compound	space group	case	theory	thermoelectric power (TEP) at 300 K with doping of 1e+18 per cubic centimetre [uV/K]	thermoelectric power (TEP) at 300 K with doping of 1e+19 per cubic centimetre [uV/K]	thermoelectric power (TEP) at 300 K with doping of 1e+20 per cubic centimetre [uV/K]
Ag2CaTe2	P-3m1	n-type carriers	r²SCAN+SOC	-260	-100	-30